First-principles data

At the r2SCAN level, the (100) face of tetragonal Rh3Hf2Ca (space group P4/mmm, tetragonal) (outermost layer 3 Rh, subsurface CaHf2 and, on the other side, outermost layer CaHf2, subsurface 3 Rh) shows a γ_avg of 2.14 J m-2 and a mean surface stress (fxx + fyy)/2 (tension positive) of -0.5 N/m.

At the r²SCAN+rVV10 level, a self-localized hole in rhombohedral HgNa4P2 (space group R-3m, rhombohedral) (remark: no self-trapped carrier was found) shows a trapping energy of 0.00 eV.

According to r²SCAN with HSE06 band edges, Al_Zr in tetragonal ZrHf3O8 (space group I-42m, tetragonal) (at the allowed chemical potentials that minimize its formation energy) has a defect formation energy ΔHD,q (q = +1, EF = EV) of 0.65 eV, a defect formation energy ΔHD,q (q = 0, EF = EV) of 2.42 eV and a defect formation energy ΔHD,q (q = -1, EF = EV) of 3.39 eV.

According to r2SCAN, Va_N–Be_Al in 2H-AlN has a trap level Et − Ev (+1/+2) of 0.93 eV, a trap level Et − Ev (0/+1) of 1.23 eV and a trap level Et − Ev (−1/0) of 4.47 eV.

According to HSE06, Li on Ga's site next to interstitial F in wurtzite GaN (space group P63mc) (remark: Li_Ga–F_i(+1) can rearrange into a lower defect; Li_Ga–F_i can rearrange into a lower defect; F_i can rearrange into a lower defect) has a binding energy Eb (EF at the VBM, positive = bound) of 2.13 eV.

According to r²SCAN with HSE06 band edges, Sb_Ge in orthorhombic ZnGeN2 (space group Pna21, orthorhombic) (in equilibrium with the host's decomposition products) (remark: further charges may be stable) has a defect formation energy E^f for a mid-gap Fermi level of 2.11 eV.

According to HSE06, Co_Mg in cubic double perovskite WMgBa2O6 has a trap level Et − Ev (+2/+3) of 0.50 eV, a trap depth Ec − Et (+2/+3) of 3.82 eV, a trap level Et − Ev (+1/+2) of 0.60 eV, a trap depth Ec − Et (+1/+2) of 3.72 eV, a trap level Et − Ev (0/+1) of 1.33 eV and a trap depth Ec − Et (0/+1) of 2.98 eV.

At the r2SCAN level, the (103) face of tetragonal Mg2BaP2 (space group I4/mmm, tetragonal) (outermost layer Mg, subsurface P) shows a mean tensile surface stress (τ11 + τ22)/2 of 1.1 N/m.

According to r2SCAN, the (10-11) face of rhombohedral CuAsO3 (space group R-3, rhombohedral) (outermost layer Cu, subsurface O) has an electron work function of 5.77 eV.

At the r2SCAN level, the (100) face of monoclinic Sr2GeF8 (space group C2/m, monoclinic) (outermost layer Sr, subsurface 3 F) shows an outward relaxation of surface Sr atoms relative to the slab center of -0.22 Å.

According to HSE06, the (10-10) face of trigonal Ho2O2S (space group P-3m1, trigonal) (outermost layer half a layer of S, subsurface HoO, from the bulk band edges) (remark: 4f levels left out) has a CBM depth below vacuum of 2.56 eV.

According to r2SCAN, Va_O^{0} in X2-Y2SiO5 (Wyckoff position 8f (0.2, 0.15, 0.68), in the O-rich limit) has an energy of formation of 6.22 eV.